Computed values

Q: What does PBEsol give for monoclinic FeCo4 (C2/m, no. 12) ([100] axis strained uniaxially by +3%) (remark: doubtful)?
A: The strain energy per atom is 9.357 meV/atom.

Task: estimate the r2SCAN result for Ba2TiSnO6 (P4/mmm) (-1.2% uniaxial strain along [001]).
Answer: strain energy per atom 1.585 meV/atom and σ_uniaxial (tensile > 0) -3.195 GPa

Q: What does PET-OMat-S (machine-learned potential) give for rhombohedral Zr3Mo2N5 (R-3m, no. 166)?
A: The bulk modulus B is 256 GPa.

Q: What does LDA give for orthorhombic SnGeTe2 (Pmn2_1, no. 31) (remark: doubtful)?
A: The DOS within ~0.2 eV of EF is 0.042 states/eV per atom.

Task: estimate the r2SCAN+D3(BJ) result for trigonal Hf3Zr2S5Te5 (P3m1, no. 156) (+1.5% (0001) biaxial strain, out-of-plane dimension fixed) (remark: doubtful).
Answer: DOS within ~0.4 eV of EF 0.139 states/eV per atom

Task: estimate the PET-OMat-S (machine-learned potential) result for trigonal Ge7C (P3m1, no. 156).
Answer: softest optical mode frequency at q = 0 (negative if unstable) 49.92 cm⁻¹

Task: estimate the HSE03 result for a sheet of Sb2Se3.
Answer: calculated energy band gap 1.09 eV

Q: What does PBE give for monoclinic La2NiSnO6 (P2_1/c, no. 14) (+0.5% equibiaxial strain in (001))?
A: The net spin moment is 0.20 Bohr magnetons per atom.